Calculated properties

1. BiHfSbO6(10-10) in P-31c, no. 163, half a plane of Bi2O4 termination above HfSb: r2SCAN meta-GGA direction-averaged surface stress (tensile positive) -0.2 N/m
2. Rb2SbB3O8 in P21/c, no. 14, silicon incorporated on the antimony sublattice, growth conditions giving the lowest defect formation energy: r²SCAN with HSE06 band edges (remark: further charges may be stable) defect formation enthalpy with the Fermi energy at midgap 2.22 eV
3. AgCSO3F3 in R-3, (11-20) surface, ending in half a plane of Ag2C2S2 over F: r²SCAN+rVV10 vertical relaxation of surface sulfur (negative towards the centre of the slab) 0.14 Å, vertical relaxation of surface silver (negative towards the centre of the slab) -0.34 Å, vertical relaxation of surface carbon (negative towards the centre of the slab) -1.40 Å
4. monoclinic BaBiO3 in C2/m, no. 12, neutral vacant barium site, Ba-rich chemical potentials: r2SCAN meta-GGA change in total magnetic moment 0.0 μB